Ta6SnSb (Pm-3) by DFT-PBE => modulus of rigidity 63 GPa, E-modulus 169 GPa
MoGaGe (P3212) by DFT (r2SCAN) => modulus of rigidity 119.8 GPa, E-modulus 293 GPa
LuBe2 (Fd-3m) by DFT (r2SCAN) => modulus of rigidity 66.7 GPa, E-modulus 158 GPa
K5CuSb2 (R-3m) by r2SCAN+rVV10 => modulus of rigidity 6 GPa, E-modulus 16 GPa